When decohesion between adjacent (10-10) planes in scandium in P6_3/mmc, hexagonal (interlayer spacing 1.92 Å at the cleavage plane) is calculated with r2SCAN (remark: not checked against measurements; a lower, probably false magnetic state was set aside), the relaxed cleavage energy (sum over both faces, 1×1 cell) is 2.58 J m⁻², the ideal work of separation W_sep to create two unrelaxed surfaces is 2.68 J m⁻², the ideal cleavage strength (rigid separation) is 12.1 GPa, the opening displacement at peak traction is 0.98 angstrom and the rigid separation energy per cut bond is 0.48 eV. When (100) cleavage through a layer of substitutional Ta on Cu sites in copper in Fm-3m, cubic (tantalum sheet concentration 3.92/nm², equivalent to 1 in every 4 primitive planar cells, neutral supercell, split at an interlayer distance of 1.79 Å) is calculated with r2SCAN (remark: not checked against measurements), the Griffith work of fracture after relaxation (both fracture surfaces together) is 3.79 J m⁻². When decohesion between adjacent (100) planes in NiGa in Pm-3m, cubic (cleaved with a step, in-plane cell dimensions 4.07 × 4.07 Å) is calculated with RPBE on rescaled r2SCAN geometries (remark: not checked against measurements; may be of another magnetic state), the work of cleavage into two relaxed surfaces with the energetically most favourable structure found at the r2SCAN level is 2.65 J m⁻². We ran r2SCAN+rVV10 on r2SCAN geometries on (100) cleavage through a layer of substitutional Pd on Mo sites in molybdenum in Im-3m, cubic (palladium sheet concentration 2.52/nm², equivalent to 1 in every 4 primitive planar cells, neutral supercell, split at an interlayer distance of 1.58 Å) (remark: not checked against measurements; r2SCAN probably overstates the clean faces' magnetism) and found that its Griffith work of fracture after relaxation (both fracture surfaces together) is 6.52 J m⁻². When cleavage along a (111) plane decorated with H interstitials in iridium in Fm-3m, cubic (hydrogen sheet concentration 5.21/nm², equivalent to 1 in every 3 primitive planar cells, neutral supercell, split at an interlayer distance of 2.22 Å) is calculated with r2SCAN+rVV10 on r2SCAN geometries (remark: not checked against measurements), the Griffith work of fracture after relaxation (both fracture surfaces together) is 4.56 J m⁻².